DFT results

formula & system & theory & remark & minimum Ti–I bond length [Å] & largest bonded Ti–I distance [Å] & length of the Ti-Si bond to the substrate [Å] & Ti–Ti bond distance to the substrate surface [Å] & Δz above the uppermost heavy atom of the adsorbate-free surface [Å] \\
\hline
TiSi$_{2}$(001) (Strukturbericht C54, clean surface) & Ti atom (bonded to 4 I, and to 2 Si and 2 Ti of the surface) of intact adsorbed TiI4, surface coverage 0.64 nm⁻² & r2SCAN+rVV10 & the thin slab distorts; the surface is metastable, as it has a lower form; partly dissociated, with a bond stretched by over 18% & 2.73 & 3.06 & 2.49 & 3.15 & 2.1 \\